Calculations on the gas-phase dissociative electron attachment e⁻ + GeMe(NH2) → GeMe + NH2⁻ with CCSD(T)//ωB97X-D3(BJ) (remark: not checked against measurements) yield a thermodynamic threshold (T = 0 K) of 3.08 eV.